| formula | symmetry | case | functional | m_Li, lowest-energy state [Bohr magnetons] | defect-induced volume change upon relaxation, lowest-energy state [Å3] | shortest Li-Zr distance in the lowest-energy state [Å] |
|---|---|---|---|---|---|---|
| Zr | P63/mmc | Li migration by the interstitial mechanism | r2SCAN | 0 | 13.3 | 2.33 |